First-principles data

We ran r²SCAN on FeCu3C6N6 (P-31m) and found that its N(E) within ~0.4 eV of E_F is 0.357 states/eV per atom, its spin polarisation near the Fermi level is -67.22 % and its largest on-site spin moment is 0.422 Bohr magnetons.

When orthorhombic VS (No. 62) (-1.6% isotropic strain within the (010) plane) is calculated with CHGNet 0.3.0 (machine-learned potential), the energy relative to the unstrained structure is 4.782 meV atom⁻¹ and the average in-plane stress (tensile positive) is -3.210 GPa.

When tetragonal HfWO4 (No. 129) (+2% isotropic strain within the (001) plane) is calculated with GGA-PBEsol, the N(E) within ~0.4 eV of E_F is 0.651 states/eV per atom, the energy relative to the unstrained structure is 15.97 meV atom⁻¹ and the average in-plane stress (tensile positive) is 12.97 GPa.

We ran r2SCAN-L on tetragonal PbPtN (No. 131) and found that its N(E) within ~0.2 eV of E_F is 0.374 states/eV per atom.

We ran r²SCAN on tetragonal Cd6LaSc (No. 123) (+1.6% isotropic strain within the (001) plane) and found that its mean atomic volume is 23.2 A^3/atom.

When orthorhombic ordered In0.2Ga0.8Sb0.4As0.6 (No. 44) is calculated with GGA-PBEsol, the E_form is -0.18 eV/atom.

We ran PET-OMat-S (machine-learned potential) on tetragonal ScMnPd6 (No. 123) and found that its incompressibility is 137 GPa.

We ran HSE on BeAs2 (C2/c) (at 4 GPa) and found that its maximum distance from Be to its first-shell neighbors is 2.225 angstrom and its ΔV/V_0 is -4.513 %.

When cubic CoNiAl2 (No. 225) (fixed NiAgAl2 cell) is calculated with HSE, the N(E) within ~0.2 eV of E_F is 0.219 states/eV per atom, the spin polarisation near the Fermi level is -0.37 % and the largest on-site spin moment is 1.715 Bohr magnetons.

When tetragonal SrMnSi (No. 129) is calculated with GGA-PBEsol, the net magnetization is 0.68 μ_B/atom.

When monoclinic Y2CoMnCSi2 (No. 8) (-3% axial strain in the [001] direction) is calculated with r²SCAN, the length of lattice vector a is 10.56 angstrom, the unit-cell edge length b is 3.948 angstrom, the c lattice constant is 6.548 angstrom, the mass density is 5.616 g/cm³, the mean NN distance is 2.140 angstrom and the distance from cobalt to the closest atom in its first coordination shell is 1.826 angstrom.

We ran Hartree-Fock on AgSnGaF6 (P3) (on the lattice of InSnGaF6) and found that its theoretical electronic band gap is 11.46 eV.